Computed values

Crystal	Case	Method	Remark	(0/-1) charge transition level above the VBM of Si<sub>0.75</sub>Ge<sub>0.25</sub> [eV]	(0/-2) charge transition level above the VBM of Si<sub>0.75</sub>Ge<sub>0.25</sub> [eV]
Ge dangling bond (backed by three Si) with added OH near the interface of SiO2 on relaxed Si0.75Ge0.25(001)	depth in Si<sub>0.75</sub>Ge<sub>0.25</sub> = 0.6 Å, relative to interface 2	TASK	one site in one model; one charge is only metastable; a lower structure may be missing; the passivant doesn't stay bonded at the defect; the defect moves or rebonds away from this site; its rebonding leaves an atom further out short of a bond; its depth differs with its charge; the same calculation in HSE06 missed its lab check	1.76	1.24